Computed values

DFT-LDA predicts that ordered GaSe0.625S0.375 in P3m1 (+1% biaxial strain in the (0001) plane, other dimensions held) has a calculated minimum vertical band gap of 0.751 eV.

GFN1-xTB (tight binding) predicts that Co3NiSi8 in C2/m (-2.4% uniaxial strain along [001]) has a volume per atom of 13.8 Å³/atom.

PET-OMAD-S (machine-learned potential) gives Cu3 Ge1 Te1 in Pmmm an enthalpy of formation of 0.36 eV atom⁻¹.

MACE-MPA-0 (machine-learned potential) gives Cr2 Hf2 N5 Zr1 in R3m (remark: without LO-TO splitting) an ω_max(Γ) of 474 1/cm.